DFT results

## bare Ge(100), with buckled dimers (p(2×2)), surface Ge atom (bonded to 3 Ge, and to Mg of the adsorbate; 0.2 Å below the adsorbate-free surface's top heavy atom; one of 2 alike) beside the adsorbed product of the step MgCp2 → Mg(C5H5)* + C5H5*, coverage 0.78 per nm²
PBEsol ΔSCF on r²SCAN+rVV10 geometries results
remark: its lab check passed, but had no case like this; a 3p hole stands in for the 3d one; the product may have lower forms
Ge 3d5/2 BE (vs. E_vac of the adsorbate-free surface, one-point calibration to experiment): 33.32 eV
Ge 3d5/2 core-level shift with respect to the substrate line: -0.51 eV